Formula; Symmetry; Method; Remark; Heat of formation [eV atom⁻¹]; observed
Ga₂SSe₂; I4₁md, no. 109; DFT (PBEsol); -; -0.57; -
KCuI2; I-42d; r2SCAN meta-GGA; -; -1.01; -
BaSrZn2SiAl; P3m1; vdW-DF2; -; -0.40; -
ZrCu₂; Cmcm, no. 63; DFT (PBEsol); -; -0.05; -
Zr₄AuIn₃; P4/mmm, no. 123; optB88-vdW; -; -0.39; -
SrAu₅; F-43m, no. 216; r2SCAN meta-GGA; -; -0.46; -
CaAgSb; P6₃mc, no. 186; PBEsol+D3(BJ); -; -0.76; -
ScGeSbSe₄; R3m, no. 160; DFT-LDA; doubtful: it includes the strain energy of another functional's geometry; -0.72; -
BiSbV₂O₈; P2, no. 3; r2SCAN meta-GGA; -; -2.06; -
La2O3; Pbcn; SevenNet-l3i5 (machine-learned potential); -; -3.40; La2O3 (trigonal, P-3m1): formation enthalpy = -1793 kJ/mol, or -3.717 eV/atom
InB2NSb2; Cm; DFT (PBEsol); -; 0.18; -
V₅Ni; Cmmm, no. 65; HSE06 hybrid DFT; -; -0.05; -
SbSeCl; P6₃mc, no. 186; r²SCAN+D3(BJ); -; -0.60; -
ScSbO₄; P2/c, no. 13; TPSS; doubtful: it includes the strain energy of another functional's geometry; -2.41; -
Sc₂AlN₃; P2/m, no. 10; DFT (PBEsol); -; -1.74; -
Cs2GeCl5I; I4mm; HSE06 hybrid DFT; -; -1.41; -